Computed values

| Formula | Symmetry | Functional | Result |
|---|---|---|---|
| ZrTi2NiPd3As4 | Pm | r2SCAN | mean net atomic charge of Zr from Bader analysis 1.66 e; mean net atomic charge of Ti from Bader analysis 1.47 e; mean net atomic charge of Ni from Bader analysis -0.08 e; mean net atomic charge of Pd from Bader analysis -0.50 e; mean net atomic charge of As from Bader analysis -0.76 e |
| sulvanite-type Cu3TaS4 | P-43m | r2SCAN | mean net atomic charge of Cu from Bader analysis 0.48 e; mean net atomic charge of Ta from Bader analysis 1.86 e; mean net atomic charge of S from Bader analysis -0.82 e |
| potassium ytterbium copper chloride K2YbCuCl6 | Fm-3m | r2SCAN+rVV10 | mean net atomic charge of K from Bader analysis 0.90 e; mean net atomic charge of Yb from Bader analysis 1.89 e; mean net atomic charge of Cu from Bader analysis 0.88 e; mean net atomic charge of Cl from Bader analysis -0.76 e |
| thallium copper vanadium sulfide Tl3Cu3V2S8 | C2 | r2SCAN | mean net atomic charge of Tl from Bader analysis 0.70 e; mean net atomic charge of Cu from Bader analysis 0.52 e; mean net atomic charge of V from Bader analysis 1.54 e; mean net atomic charge of S from Bader analysis -0.84 e |
| Y4SnTe2S | Imma | r2SCAN+rVV10 | mean net atomic charge of Y from Bader analysis 1.68 e; mean net atomic charge of Sn from Bader analysis -2.04 e; mean net atomic charge of Te from Bader analysis -1.48 e; mean net atomic charge of S from Bader analysis -1.71 e |
| La-Fe-Al compound LaFeAl9 | P63/mmc | r2SCAN | mean net atomic charge of La from Bader analysis 1.38 e; mean net atomic charge of Fe from Bader analysis -5.03 e; mean net atomic charge of Al from Bader analysis 0.41 e |
| CaSb3O4Br3 | I4mm | r2SCAN+rVV10 | mean net atomic charge of Ca from Bader analysis 1.58 e; mean net atomic charge of Sb from Bader analysis 1.87 e; mean net atomic charge of O from Bader analysis -1.31 e; mean net atomic charge of Br from Bader analysis -0.65 e |
| zirconium iron copper germanide Zr3Fe3CuGe2 | P-62m | r2SCAN | mean net atomic charge of Zr from Bader analysis 1.49 e; mean net atomic charge of Fe from Bader analysis -0.13 e; mean net atomic charge of Cu from Bader analysis -0.94 e; mean net atomic charge of Ge from Bader analysis -1.57 e |
| gold silicide Au5Si | P1 | r2SCAN | mean net atomic charge of Au from Bader analysis -0.23 e; mean net atomic charge of Si from Bader analysis 1.14 e |
| rubidium lanthanum magnesium telluride RbLaMgTe3 | Cmcm | r2SCAN+rVV10 | mean net atomic charge of Rb from Bader analysis 0.81 e; mean net atomic charge of La from Bader analysis 1.75 e; mean net atomic charge of Mg from Bader analysis 1.59 e; mean net atomic charge of Te from Bader analysis -1.38 e |
| Ti-Pt-Sn compound Ti12PtSn3 | Pmmm | r2SCAN | mean net atomic charge of Ti from Bader analysis 0.68 e; mean net atomic charge of Pt from Bader analysis -2.85 e; mean net atomic charge of Sn from Bader analysis -1.79 e |
| PbC4N6 | Pnma | r2SCAN | mean net atomic charge of Pb from Bader analysis 1.53 e; mean net atomic charge of C from Bader analysis 1.79 e; mean net atomic charge of N from Bader analysis -1.45 e |
| Pu-Ga compound Pu5Ga3 | I4/mcm | r2SCAN | mean net atomic charge of Pu from Bader analysis 0.71 e; mean net atomic charge of Ga from Bader analysis -1.19 e |
| ScZr4N | C2/c | r2SCAN | mean net atomic charge of Sc from Bader analysis 1.13 e; mean net atomic charge of Zr from Bader analysis 0.21 e; mean net atomic charge of N from Bader analysis -1.99 e |
| SbOSe | C2 | r2SCAN+rVV10 | mean net atomic charge of Sb from Bader analysis 1.66 e; mean net atomic charge of O from Bader analysis -1.26 e; mean net atomic charge of Se from Bader analysis -0.39 e |
| yttrium arsenide Y3As2 | P-3m1 | r2SCAN+rVV10 | mean net atomic charge of Y from Bader analysis 1.33 e; mean net atomic charge of As from Bader analysis -2.00 e |